Computed values

- α-Eu2GeS4: PBE computed E_gap 0.15 eV
- monoclinic BrClPd [C2]: HSE06 computed E_gap 2.04 eV
- β-tantalum oxynitride: HSE06 computed E_gap 3.13 eV [experiment: band gap = 2.5 eV]
- trigonal Cs2GaH6Mn [P-3m1]: HSE06 computed E_gap 2.99 eV